1. monoclinic HfCa<sub>3</sub>O<sub>5</sub> (No. 12): r2SCAN formation energy -3.35 eV/atom
2. monoclinic CuFeO<sub>3</sub>H<sub>2</sub>F (No. 11): r2SCAN+U+rVV10 formation energy -1.37 eV/atom
3. monoclinic Te<sub>2</sub>S<sub>5</sub> (No. 13): r2SCAN+rVV10 formation energy 0.06 eV/atom
4. hexagonal NbTeF<sub>2</sub> (No. 191): r2SCAN+rVV10 formation energy -2.16 eV/atom
5. orthorhombic Cr<sub>8</sub>B (No. 63): r2SCAN formation energy 0.01 eV/atom
6. monoclinic Ga<sub>3</sub>InS<sub>6</sub> (No. 7): r2SCAN+rVV10 formation energy -0.80 eV/atom
7. KNaTi2Te4 (P-3m1): r2SCAN formation energy -1.01 eV/atom
8. orthorhombic MnN (manganese mononitride) (No. 31): PBEsol formation energy -0.31 eV/atom
9. monoclinic Ga<sub>2</sub>Ni<sub>2</sub>O<sub>5</sub> (No. 12): r2SCAN+U formation energy -1.77 eV/atom
10. BaMnRuH6 (P63mc): r2SCAN formation energy -0.29 eV/atom
11. CBi2 (P-3m1): r2SCAN+rVV10 formation energy 0.04 eV/atom
12. triclinic Mo<sub>7</sub>Si<sub>3</sub> (No. 2): r2SCAN formation energy -0.27 eV/atom
13. triclinic CuCoO<sub>5</sub>As (No. 2): r2SCAN+U+rVV10 formation energy -1.18 eV/atom
14. monoclinic LaN5Sr3W (#14): r2SCAN formation energy -1.20 eV/atom
15. hexagonal GaTe (P63/mmc): r2SCAN+rVV10 formation energy -0.41 eV/atom; vs lab value: GaTe (C2/m): formation enthalpy = -78.8 kJ/mol (298 K, calorimetry)
16. orthorhombic MoTa<sub>2</sub>S<sub>8</sub> (No. 50): rev-vdW-DF2 formation energy -0.70 eV/atom